Simulation summary

## tetragonal (P42/nmc) Hf0.5Zr0.5O2 with Zn on 3.12% of the cation sites and compensating vacancies on 1.56% of the O sites, clamped to the polar phase's (001) plane at 0% biaxial strain, in its own lowest orientation, one quasi-random Zr16Hf15ZnO63 cell
LDA results
remark: the same calculation in r2SCAN+rVV10 missed its lab check
mean static relative permittivity at constant strain: 52.8
ε⊥ at constant strain (4-fold axis in-plane): 69.2
minimum principal value of the static relative permittivity tensor at fixed strain: 19.6
middle principal static relative permittivity at fixed strain: 64.0
ε_max^S (static, largest principal value): 74.8

## InGaZnO4 (IGZO) in P2/m, Zn–Zn defect pair (Zn_{Ga}–Zn_{Ga}), Ga and Zn ordered in rows, charge 0, spin 1, about C2h symmetry, nucleus: Ga with 5 O at 1.86 to 2.20 Å, 3.8 Å from the atom with the most spin, mean of 4 alike
PBEsol on HSE06 geometries results
remark: a mean over unlike nuclei or directions; not a gapped ground state in this method
CQ(⁶⁹Ga): 12.0 MHz
∫(ρ↑ − ρ↓) dV over the atom's Voronoi cell: 0.000 electrons

## non-crystalline In-Zn oxide of metal composition In:Zn = 1:1, In atom (bonded to 6 O at 2.10 to 2.31 Å), defect-free, quenched sample 4
r2SCAN results
remark: such values missed their lab check, which had only other elements; a learned potential made the glass
¹¹⁵In NMR quadrupolar coupling parameter C_Q: 257 MHz
ηQ: 0.48

## clean (110) facet of rutile-structured SnO2, reaction Sn(CH3COO)* + CH3COOH(g) → Sn(CH3COO)2* + H* (on O) at a top Sn atom (originally bonded to 5 O), 1.29 nm² cell
r2SCAN+rVV10 results
remark: not checked against measurements; a state may be metastable; sensitive to the slab's thickness
reaction energy of the ligand's uptake: -0.98 eV